Calculated properties

crystal; symmetry; system; method; remark; e²qQ/h (⁹¹Zr) [MHz]
monoclinic ZrO2; P21/c; Cl on O's site next to a vacancy of O, charge 0, spin 1/2, on the O site with 3 Zr at a mean 2.09 Å and the O site with 3 Zr at a mean 2.09 Å, about C1 symmetry, nucleus: Zr with 6 O at 2.03 to 2.32 Å, 4.01 Å from the atom with the most spin; PBEsol on HSE06 geometries; "not checked against measurements; the sign means little, as η is near 1"; -40.4